Simulation summary

F-terminated monoclinic HfO2(001) (7.6 bridging F/nm²), surface F atom (bonded to Hf; 0.9 Å above the adsorbate-free surface's top heavy atom) beside reacted F2 (split into 2 × F (on Hf)), 0.95 nm⁻² coverage
functional: r2SCAN+rVV10
remark: one of several forms of this termination; the surface is metastable, as it has a lower form; other products may be lower
bond length F-Hf: 1.89 Å